{"compound": "Ge(110), with one H on each top Ge atom", "system": "etch step (*Ge)(*GeH)2GeH + H2O(g) + H2O(g) → (*Ge)(*GeH)2Ge(OH) + H2(g) + H2O(g) (H2O replacing H, with a second H2O as the proton's relay), 1.36 nm² cell", "method": "transition-state theory on HSE06-D3(BJ)//r2SCAN+rVV10 with a ωB97M-V cluster correction", "remark": "r2SCAN+rVV10 missed its lab check on barriers", "common logarithm of the rate coefficient in s⁻¹ for crossing the barrier from the adsorbed state at 25 °C": -21.8, "common logarithm of the rate coefficient in s⁻¹ for crossing the barrier from the adsorbed state at 250 °C": -8.4, "common logarithm of the rate coefficient in s⁻¹ for crossing the barrier from the adsorbed state at 600 °C": -1.4}
{"compound": "bare wurtzite ZnO(10-10)", "system": "reaction HfCl4 → HfCl3* + Cl* (dissociative adsorption), 1.34 nm² cell", "method": "transition-state theory on HSE06-D3(BJ)//r2SCAN+rVV10", "remark": "r2SCAN+rVV10 missed its lab check on barriers", "log10 of the rate coefficient in s⁻¹ for crossing the barrier out of the adsorbed state at 100 °C": 7.4, "log10 of the rate coefficient in s⁻¹ for crossing the barrier out of the adsorbed state at 200 °C": 8.6, "log10 of the rate coefficient in s⁻¹ for crossing the barrier out of the adsorbed state at 300 °C": 9.3, "log10 of the rate coefficient in s⁻¹ for crossing the barrier out of the adsorbed state at 400 °C": 9.9}
{"compound": "alpha-cristobalite SiO2 (101) surface, single silanol coverage 4.9 /nm²", "system": "reaction O-Hf(NEt2)3* + NH3 → O-Hf(NH2)(NEt2)2* + HNEt2 (co-reactant's ligand exchange; following O-H* + Hf(NEt2)4 → O-Hf(NEt2)3* + HNEt2; the grafted Hf is bonded to one O and one OH of the surface), 1.63 nm² cell", "method": "transition-state theory on rev-vdW-DF2//r2SCAN+rVV10", "remark": "r2SCAN+rVV10 missed its lab check on barriers; a higher saddle may lie on the way; a lower path may exist", "log10 of the rate coefficient in s⁻¹ for crossing the barrier out of the adsorbed state at 300 °C": 3.8, "log10 of the rate coefficient in s⁻¹ for crossing the barrier out of the adsorbed state at 400 °C": 5.2}
{"compound": "H-terminated Si(001)-(2×1) with one monolayer of Ge on top, bare only at the reaction site", "system": "reaction Cl* + H* → HCl(g) (recombinative desorption; both atoms leave one Ge atom) with both atoms from the first of two neighbouring top atoms that aren't dimerised (GeH-Cl and GeH-H), 2.36 nm² cell", "method": "transition-state theory on HSE06-D3(BJ)//r2SCAN+rVV10", "remark": "r2SCAN+rVV10 missed its lab check on barriers", "lg(k/s⁻¹) at 400 °C": -0.4, "lg(k/s⁻¹) at 600 °C": 2.9, "lg(k/s⁻¹) at 800 °C": 5.0, "lg(k/s⁻¹) at 1000 °C": 6.4}
{"compound": "β-Si3N4(0001) with mixed NH2 (6.0 per nm²) and NH (6.0 per nm²) termination", "system": "reaction N-H* + Hf(OtBu)4 → N-Hf(OtBu)3* + tBuOH (first ligand exchange), 1.50 nm² cell", "method": "transition-state theory on ωB97M-V//r2SCAN+rVV10", "remark": "r2SCAN+rVV10 missed its lab check on barriers", "log10 of the rate coefficient in s⁻¹ for crossing the barrier out of the adsorbed state at 100 °C": 3.1, "log10 of the rate coefficient in s⁻¹ for crossing the barrier out of the adsorbed state at 200 °C": 5.1, "log10 of the rate coefficient in s⁻¹ for crossing the barrier out of the adsorbed state at 300 °C": 6.5, "log10 of the rate coefficient in s⁻¹ for crossing the barrier out of the adsorbed state at 400 °C": 7.4}
{"compound": "In-substituted GaN(0001) (one In at the closest equivalent top-layer position with no bond to the reaction site, surface otherwise H-covered)", "system": "reaction NH2* + H* → NH3(g) (recombinative desorption) at two neighbouring top atoms (Ga-NH2 and Ga-H), H on three top atoms in four, 1.05 nm² cell", "method": "transition-state theory on rev-vdW-DF2//r2SCAN+rVV10", "remark": "r2SCAN+rVV10 missed its lab check on barriers; the products lie above the transition state", "lg(k/s⁻¹) at 700 °C": 6.7, "lg(k/s⁻¹) at 900 °C": 7.7, "lg(k/s⁻¹) at 1100 °C": 8.4}
{"compound": "hydroxylated α-Al2O3(0001), with 15.3 bridging OH per nm²", "system": "reaction O-H* + O-SiH2(NHtBu)* → (O)2SiH2* + tBuNH2 (later ligand exchange; following O-H* + SiH2(NHtBu)2 → O-SiH2(NHtBu)* + tBuNH2; the grafted Si is bonded to one O of the surface), 1.37 nm² cell", "method": "transition-state theory on ωB97M-V//r2SCAN+rVV10", "remark": "r2SCAN+rVV10 missed its lab check on barriers; a higher saddle may lie on the way", "lg(k/s⁻¹) at 100 °C": 0.2, "lg(k/s⁻¹) at 200 °C": 2.8, "lg(k/s⁻¹) at 300 °C": 4.4, "lg(k/s⁻¹) at 400 °C": 5.6}
{"compound": "otherwise H-covered Si(001)-2×1, calculated in a cell of four dimers", "system": "reaction Cl* + H* → HCl(g) (recombinative desorption) at neighbouring atoms of two dimers in one row (Si-Cl and Si-H), 1.18 nm² cell", "method": "transition-state theory on HSE06-D3(BJ)//r2SCAN+rVV10 with a ωB97M-V cluster correction", "remark": "r2SCAN+rVV10 missed its lab check on barriers; a lower path may exist; the saddle may be that of another motion", "lg(k/s⁻¹) at 400 °C": -9.2, "lg(k/s⁻¹) at 600 °C": -3.7, "lg(k/s⁻¹) at 800 °C": -0.3, "lg(k/s⁻¹) at 1000 °C": 2.1}